Computed values

## the aqueous oxidation of the In-As bond of In(OH)2(H2O)-AsH2 (a cluster model of InAs) by H2O2, 2 further explicit waters, etchant at 1 mol/L, multistep oxidation
ωB97M-V/SMD//B3LYP-D4 results
remark: this method missed its lab check; probably too high, as this functional overestimates saddles with a long O-O bond; includes the metal's uptake of water; the metal may hold too few waters
electronic energy of transition state 2 with respect to the isolated reactants, As-O formation, In-As cleavage, O-O cleavage and H transfer: 62.7 kJ mol⁻¹